## tetragonal CuPSiZr (space group P4/nmm)
LDA results
calculated bandgap: 0.0 eV

## tetragonal Al5CoZr (space group P4/mmm)
HSE results
calculated bandgap: 0.0 eV

## cubic GeMg6O8 (space group Fm-3m), at a pressure of 6 GPa
PBEsol+D3(BJ) results
calculated bandgap: 4.6 eV

## tetragonal Cu2Ge4TaTi (space group P4mm)
r2SCAN-L results
calculated bandgap: 0.0 eV

## cubic titanium orthosilicate (space group F-43m), -1.5% isotropic strain within the (001) plane
LDA results
calculated bandgap: 3.9 eV

## tetragonal AsBiCa4O (space group I4mm), in the Ca4AsSbO lattice
M05-2X results
calculated bandgap: 4.4 eV

## NiInAs (space group P4/nmm)
HSE results
calculated bandgap: 0.0 eV

## monoclinic ordered In1.5Al0.5S3 (space group Cm), at a pressure of 4 GPa
r²SCAN results
calculated bandgap: 0.8 eV